Computed values

At the r2SCANh level, Zn8TiSn15O40 (#8) shows a computed band-gap energy (incl. SOC) of 2.81 eV, a theoretical density of 6.05 g/cm³ and an E_compound − E_competing phases of 86 meV atom⁻¹.
At the HSE06 level, Na16Pt7ZrH16F64 (C2/m) shows a computed band-gap energy (incl. SOC) of 4.58 eV.
According to HSE06, Ga8BiAs7 (#216) has a computed band-gap energy (incl. SOC) of 0.22 eV, a theoretical density of 5.59 g/cm³ and an E_compound − E_competing phases of 34 meV atom⁻¹.
At the r2SCANh level, Ga16Mo7O42(SO6) (#69) shows a computed band-gap energy (incl. SOC) of 1.74 eV, a theoretical density of 5.94 g/cm³ and an E_compound − E_competing phases of 127 meV atom⁻¹.
At the HSE06 level, Ca8Sn15GeO40 (#8) shows a computed band-gap energy (incl. SOC) of 3.27 eV, a theoretical density of 5.20 g/cm³ and an E_compound − E_competing phases of 98 meV atom⁻¹.
According to r2SCANh, Ag18In9Al8BO36 (#164) has a computed band-gap energy (incl. SOC) of 1.83 eV, a theoretical density of 6.91 g/cm³ and an E_compound − E_competing phases of 174 meV atom⁻¹.
At the r2SCANh level, Y17Bi6ScO36 (P1) shows a computed band-gap energy (incl. SOC) of 3.35 eV, a theoretical density of 6.12 g/cm³ and an E_compound − E_competing phases of 108 meV atom⁻¹.
According to HSE06+D3, (NH4)8Si(TeBr6)3Br6 (Pm-3m) has a computed band-gap energy (incl. SOC) of 2.22 eV, a theoretical density of 3.57 g/cm³ and an E_compound − E_competing phases of 11 meV atom⁻¹.